{"compound": "gaseous GaMe2(hfac)", "system": "name: (hexafluoroacetylacetonato)dimethylgallium", "method": "binary-encounter-Bethe (BEB) theory on G0W0 levels//ωB97X-D3(BJ)", "remark": "not checked against measurements", "total electron-impact ionization cross section at 70 eV [Å²]": 25.9, "total electron-impact ionization cross section at 100 eV [Å²]": 26.8, "total electron-impact ionization cross section at 200 eV [Å²]": 23.4, "total electron-impact ionization cross section at 500 eV [Å²]": 15.1, "total electron-impact ionization cross section at 1000 eV [Å²]": 9.53}
{"compound": "gaseous MgCl(SH)", "system": "name: chloro(sulfanyl)magnesium", "method": "binary-encounter-Bethe (BEB) theory on G0W0 levels//ωB97X-D3(BJ)", "remark": "not checked against measurements", "total electron-impact ionization cross section at 70 eV [Å²]": 10.5, "total electron-impact ionization cross section at 100 eV [Å²]": 9.74, "total electron-impact ionization cross section at 200 eV [Å²]": 7.18, "total electron-impact ionization cross section at 500 eV [Å²]": 3.97, "total electron-impact ionization cross section at 1000 eV [Å²]": 2.35}
{"compound": "gaseous ScHEt2", "system": "name: diethylhydridoscandium", "method": "binary-encounter-Bethe (BEB) theory on G0W0 levels//ωB97X-D3(BJ)", "remark": "not checked against measurements", "total electron-impact ionization cross section at 70 eV [Å²]": 17.4, "total electron-impact ionization cross section at 100 eV [Å²]": 16.7, "total electron-impact ionization cross section at 200 eV [Å²]": 13.0, "total electron-impact ionization cross section at 500 eV [Å²]": 7.49, "total electron-impact ionization cross section at 1000 eV [Å²]": 4.51}
{"compound": "gaseous PEt", "system": "name: ethylphosphorus", "method": "binary-encounter-Bethe (BEB) theory on G0W0 levels//ωB97X-D3(BJ)", "remark": "not checked against measurements", "total electron-impact ionization cross section at 70 eV [Å²]": 9.98, "total electron-impact ionization cross section at 100 eV [Å²]": 9.43, "total electron-impact ionization cross section at 200 eV [Å²]": 7.16, "total electron-impact ionization cross section at 500 eV [Å²]": 4.05, "total electron-impact ionization cross section at 1000 eV [Å²]": 2.42}
{"compound": "gaseous MnH(CO)5", "system": "name: pentacarbonylhydridomanganese", "method": "binary-encounter-Bethe (BEB) theory on G0W0 levels//ωB97X-D3(BJ)", "remark": "not checked against measurements", "total electron-impact ionization cross section at 70 eV [Å²]": 18.4, "total electron-impact ionization cross section at 100 eV [Å²]": 19.0, "total electron-impact ionization cross section at 200 eV [Å²]": 16.5, "total electron-impact ionization cross section at 500 eV [Å²]": 10.5, "total electron-impact ionization cross section at 1000 eV [Å²]": 6.58}
{"compound": "gaseous HfF(NMe2)3", "system": "name: tris(dimethylamido)fluorohafnium", "method": "binary-encounter-Bethe (BEB) theory on G0W0 levels//ωB97X-D3(BJ)", "remark": "not checked against measurements", "total electron-impact ionization cross section at 70 eV [Å²]": 31.6, "total electron-impact ionization cross section at 100 eV [Å²]": 30.9, "total electron-impact ionization cross section at 200 eV [Å²]": 24.8, "total electron-impact ionization cross section at 500 eV [Å²]": 14.7, "total electron-impact ionization cross section at 1000 eV [Å²]": 8.92}
{"compound": "gaseous SiH(NH2)", "system": "name: amidohydridosilicon", "method": "binary-encounter-Bethe (BEB) theory on G0W0 levels//ωB97X-D3(BJ)", "remark": "not checked against measurements", "total electron-impact ionization cross section at 70 eV [Å²]": 7.00, "total electron-impact ionization cross section at 100 eV [Å²]": 6.55, "total electron-impact ionization cross section at 200 eV [Å²]": 4.94, "total electron-impact ionization cross section at 500 eV [Å²]": 2.79, "total electron-impact ionization cross section at 1000 eV [Å²]": 1.67}